| crystal | space group | system | theory | remark | result |
|---|---|---|---|---|---|
| bare Rh(100) following iodine adsorption, 0.9 × 10¹⁴ cm⁻² I added | - | reaction I(g) → I(surface), surface unit cell of 1.15 nm² | RPBE//r²SCAN+rVV10 | r2SCAN+rVV10 missed its lab check | mean energy change of the reaction on going from zero to this coverage -3.02 eV |
| bare TiC(100) surface | - | ordered monolayer of the carboxylic acid C7H6O2 (R-COOH → RCOO* + ½ H2, R = phenyl), molecules packed at 3.57 per nm², 1 to a cell | rev-vdW-DF2 | - | average number of bonds between adsorbate and surface, N_b 2 per molecule; average O(molecule)–Ti(surface) bond distance 2.05 angstrom |
| amorphous mixed oxide of indium, gallium and zinc in the atomic proportions 5:1:6 | - | O atom (neighbours Ga at 1.87 Å (which has 4 O), In at 2.13 Å (6 O), In at 2.35 Å (6 O), In at 2.43 Å (5 O)), quenched, defect-free, sample ID 7 | r²SCAN ΔSCF | not checked against measurements; a learned potential made the glass | oxygen 1s core-level binding energy minus its mean value in the film without defects 0.15 eV |
| Ta(110) with 0.8 Cl per nm² on its terrace | - | etch step *TaCl + *Cl → TaCl2(g) (the Ta is an adatom, and takes Cl from the terrace), 1.23 nm² cell | RPBE//r²SCAN+rVV10 | not checked against measurements; a higher saddle may lie on the way; its electronic state is in doubt; the open-shell product is less sure | E_a,overall (largest rise from any state to a later one, incl. desorption) 4.27 eV |
| SnS-type SiGeSeTe monolayer in which Si and Se sit on the upper side and Ge and Te on the lower side | - | uniform P reversal with clamped lattice, s the all-atom path length | r²SCAN+rVV10 | not checked against measurements | metal polar displacement (armchair, s = 1.43 Å) -0.39 angstrom; metal polar displacement (armchair, s = 1.64 Å) -0.49 angstrom; metal polar displacement (armchair, s = 1.84 Å) -0.57 angstrom |
| the reaction Ru(C2H5)Cp(CO)2* → Ru(C2H5)(CO)2* + (Cp)* on Ru(0001) precovered with 10.1 O per nm² | - | 1.59 nm² cell | r²SCAN+rVV10//rev-vdW-DF2 | the same calculation in rev-vdW-DF2 missed its lab check on clean surfaces' barriers; a lower path may have been missed; DFT didn't follow the whole path | activation energy from the adsorbed reactant 2.02 eV; transition-state energy referenced to the vapour-phase reactant 0.23 eV |
| TiTaN2 | I41/amd, no. 141 | migration of the H interstitial, in the (001) plane, along the overall fastest direction, excluding tunneling, 1 bar H2 atmosphere, hypothetical dilute solution without compound formation | r²SCAN + harmonic transition-state theory | not checked against measurements; the real crystal is probably full of vacancies, unlike this ideal one | log₁₀ of the permeability Φ (atoms m⁻¹ s⁻¹) at 100 °C -18.1; log₁₀ of the permeability Φ (atoms m⁻¹ s⁻¹) at 400 °C -1.7; log₁₀ of the permeability Φ (atoms m⁻¹ s⁻¹) at 800 °C 5.9 |
| baddeleyite-type HfO2 | - | Nb_Hf-Sr_Hf pair, defect charge of -1 | r²SCAN | such values missed their lab check, which had only other elements | ΔE_B(Hf 4f) w.r.t. perfect bulk (initial-state approx., 1 atom, 3.7 Å from defect center) -0.44 eV; Hf 4f binding energy shift from the defect-free crystal in the initial-state approximation, for one atom 4.5 Å from the defect centre (lower value of 2 site types at this distance) -0.22 eV; initial-state Hf 4f core-level shift (CLS, binding-energy scale) from pristine bulk for one atom in the shell 4.5 Å from the defect center, higher in value of the shell's 2 site classes -0.07 eV |
| adsorbate-free Cu(111) | - | C atom (in CH3; bonded to 3 H, and to 3 Cu of the surface) of the adsorbed product of the step AlMe3 → AlMe2* + Me*, 1.14 nm⁻² coverage | RPBE ΔSCF on r²SCAN+rVV10 geometries | its lab check passed, but had no case like this; the product may have lower forms | binding energy of the C 1s photoemission line (zero at the Fermi level, calibrated using one measured line) 283.70 eV |
| otherwise clean Si0.75Ge0.25(001)-2×1 | - | band of the bend of SiH bonded to three Si (2 modes per cell) at the reacting site before the step Cl* + H* → HCl(g) (at neighbouring atoms of two dimers in one row (Si-Cl and Si-H)), 2.4 nm² supercell | r²SCAN+rVV10 | - | minimum harmonic wavenumber among the band's modes 593 cm⁻¹; highest harmonic frequency in the band 616 cm⁻¹ |
| dissociation of adsorbed AlCl3 into adsorbed AlCl2 and Cl on the F-covered, Al-terminated Al3Ti(110) surface (15.0 F nm⁻²) | - | 1.4 nm² surface supercell | r²SCAN+rVV10//rev-vdW-DF2 | the same calculation in rev-vdW-DF2 missed its lab check on clean surfaces' barriers; the saddle has no imaginary mode on a rigid slab; the surface itself rearranges; counts from the reactant's rearranged layer; may include a further rebuilding of the surface; it binds differently on the clean surface | transition-state energy relative to that on the clean surface, both referenced to the gas phase 1.38 eV |
| SiBr3N(CH3)2* dissociating to N(CH3)2* + SiBr3* on Mo/Si-terminated tetragonal MoSi2 (110) | - | - | rev-vdW-DF2 | this method missed its lab check; only an estimate, as no saddle converged | transition-state energy referenced to the vapour-phase reactant -1.28 eV |
| reaction HCl* → Cl* + H* on Al/Rh-terminated RhAl(110) precovered with 8.9 O per nm² | - | 1.01 nm² surface supercell | harmonic transition-state theory on r²SCAN+rVV10//rev-vdW-DF2 | the same calculation in rev-vdW-DF2 missed its lab check on clean surfaces' barriers; the surface itself rearranges; an adsorbed state may be short-lived; only a state on top of the layer, and a chemisorbed one may have been missed; the saddle has no imaginary mode on a rigid slab; may include a further rebuilding of the surface | decadic logarithm of the forward rate coefficient in s⁻¹ at 200 °C 13.0; decadic logarithm of the forward rate coefficient in s⁻¹ at 300 °C 12.9; decadic logarithm of the forward rate coefficient in s⁻¹ at 400 °C 12.8 |
| gas-phase ligand transfer Ru(CH2CHCH2)2(1,5-cod) + SiH2Cl2 → Ru(CH2CHCH2)(1,5-cod)Cl + SiH2ClCH2CHCH2 | - | cod: 1,5-cyclooctadiene | PBE0-D3(BJ)//ωB97X-D3(BJ) | not checked against measurements; part of the path wasn't followed, so the barrier may be higher | 298 K activation enthalpy for the singlet channel measured from the separated-reactant asymptote 126.0 kJ mol⁻¹ |
| amorphous In-Ga mixed oxide with a molar In-to-Ga ratio of 1:1 | - | In atom (bonded to 5 O; 3.56 Å from the defect) at an O vacancy (charge +2; the missing O was bonded to 3 In and 1 Ga; nearest metals In at 2.1 Å, Ga at 2.2 Å, In at 2.3 Å, In at 2.6 Å and Ga at 3.4 Å) | r²SCAN | such values missed their lab check, which had only other elements; a learned potential made the glass | ¹¹⁵In quadrupole coupling C_Q (eQV_zz/h) 77 MHz; η (EFG) 0.79 |
| amorphous In-Zn mixed oxide with a molar In-to-Zn ratio of 1:3 | - | Zn atom (bonded to 5 O; to 4 O without the defect; 3.83 Å from the defect) at an O vacancy with one H 3.7 Å away (charge -1; as H on metal; the missing O was bonded to 4 Zn; the metals nearest to the vacant site are Zn at 1.3 Å, Zn at 1.7 Å, Zn at 1.7 Å, Zn at 2.8 Å and In at 3.3 Å) | LAK on r²SCAN geometries | such values missed their lab check; a learned potential made the glass; it may ionize in a larger cell; metals trap two of the electrons, and in HSE06 such forms are almost never as stable as charge +1; includes a lasting rearrangement of the glass | ⁶⁷Zn quadrupole coupling constant (C_Q) -10.9 MHz |